Calculated properties

Pd diffusion along the Σ11 (113)[1-10] symmetric tilt grain boundary in fcc Ir / RPBE (remark: the same calculation in r2SCAN missed its lab check) / energy penalty for substitutional occupancy by Pd relative to its most stable state there: 0.00 eV / energy of the Pd_Ir–V_Ir pair relative to the most stable Pd state there: 1.18 eV